Computed values

Calculations on a surface Cu atom (bonded to H and 9 Cu; level with the adsorbate-free surface's top heavy atom; one of 3 alike) beside reacted SiH3(OH) (split into H3OSi (on Cu) and H (on Cu)) on pristine Cu(111) (areal coverage of 1.14 per square nanometer) with RPBE ΔSCF on r2SCAN+rVV10 geometries (remark: its lab check passed, but had no case like this; other products may be lower) yield a core-level Cu 2p3/2 binding energy (from the Fermi level, calibrated to one measured line) of 932.69 eV and a core-level Cu 2p3/2 binding-energy shift (relative to the substrate's own line) of -0.12 eV.